DFT results

Within DFT-r2SCAN, Mg3Te2S [Cc] (+1.5% biaxial strain in the (001) plane, other dimensions held) is found to have a mean nearest-neighbour (NN) spacing of 2.602 angstrom, a min. Mg–1NN distance of 2.502 angstrom and a longest Mg–X distance (X = first-shell neighbor) of 2.843 angstrom.
As measured, GeO2 (phase not stated) has a formation enthalpy of -138.7 kcal/mol (crystalline). Within WC, GeO2 [Pa-3] is found to have a heat of formation of -1.56 eV per atom.
Rb2Mg2PBi [P4mm] was studied in DFT-PBEsol (remark: doubtful), where its average ε<sub>∞</sub> equals 8.706, its isotropic average of the lattice thermal conductivity tensor at room temperature equals 1.925 W/m·K, its phonon thermal conductivity perpendicular to the c-axis at room temperature equals 2.504 W/m·K, its lattice contribution to the c-axis thermal conductivity at room temperature equals 0.768 W/m·K, its average lattice thermal conductivity of the isotopically pure crystal at room temperature equals 1.942 W/m·K and its directionally averaged long-wavelength refractive index equals 2.951.
Within DFT (LDA), ScNi5 [F-43m] is found to have an average DOS within approximately ±0.2 eV of the Fermi level of 1.348 states/eV per atom.
Within DFT-PBEsol, Ba<sub>2</sub>AlBiO<sub>6</sub> [#225] is found to have a mean atomic volume of 13.3 Å^3/atom.
HfZr2GeC4 [P3m1] was studied in DFT-r2SCAN, where its calculated density equals 6.531 g/cc, its mean nearest-neighbour (NN) spacing equals 2.115 angstrom, its a equals 3.505 angstrom, its lattice constant c equals 11.51 angstrom and its average nearest-neighbor distance at the 4-coordinate Ge site equals 2.092 angstrom.
Na3ClBr2 [P-3m1] (at 0.5 GPa) was studied in DFT (LDA) (remark: without LO-TO splitting), where its highest Γ-point phonon frequency equals 232 cm-1.
GaGeP [#156] (+1.5% shear strain between [0001] and [11-20]) was studied in BLYP, where its E<sub>strained</sub> − E<sub>unstrained</sub> equals 0.665 meV/atom and its shearing stress equals 0.612 GPa.
CuCd2GaS4 [I-4] was studied in DFT-PBEsol (remark: doubtful), where its average ε<sub>∞</sub> equals 7.955 and its directionally averaged long-wavelength refractive index equals 2.821.
BaTlO<sub>6</sub>I [#149] was studied in SevenNet-0 (machine-learned potential), where its heat of formation equals -1.18 eV per atom.
In experiments on unstrained GaAs0.5Sb0.5 (alloy, F-43m), the band gap is 0.81 eV. Within DFT-HSE06, ordered GaAs<sub>0.5</sub>Sb<sub>0.5</sub> [#8] (+1.5% uniaxial strain along [100]) is found to have a computed band gap of 0.67 eV.
In<sub>4</sub>N<sub>2</sub>PAs [#121] was studied in optB88-vdW, where its lowest optical phonon frequency at Γ (imaginary shown as negative) equals 72.45 cm-1.
NbMnTe<sub>4</sub> [#10] was studied in rVV10, where its heat of formation equals -0.21 eV per atom.
SnTe<sub>2</sub> [#58] was studied in DFT-HSE06, where its computed band gap equals 0.00 eV.
Within MACE-MPA-0 (machine-learned potential), Ga<sub>2</sub>Te<sub>5</sub> [#87] (+1.5% uniaxial strain along [100]) is found to have a lowest optical phonon frequency at Γ (imaginary shown as negative) of 53.38 cm-1.
Within PET-MAD-S 1.6 (machine-learned potential), MgPb<sub>4</sub>Se<sub>4</sub>S [#71] is found to have a shear modulus (VRH average) of 24.20 GPa, a Young's modulus (Voigt–Reuss–Hill average) of 62.57 GPa, a max. Γ phonon freq. (computed cell) of 246.6 cm-1, a ν (Hill average) of 0.293, a polycrystalline longitudinal sound velocity of 3.367 km/s and a transverse elastic wave velocity in the polycrystal of 1.822 km/s.